- Pd(100) surface carrying 9.9 adsorbed chlorine atoms per nm², with no termination before adsorption, 1.21 nm² supercell: r2SCAN+rVV10 (remark: from a provisional projection; its electronic state is in doubt; r2SCAN+rVV10's magnetism here may be an artefact) average Cl–Pd ICOHP of added Cl bonded to 2 Pd -1.90 eV, mean Cl-Pd bond order (ICOBI) for added Cl bonded to 2 Pd 0.30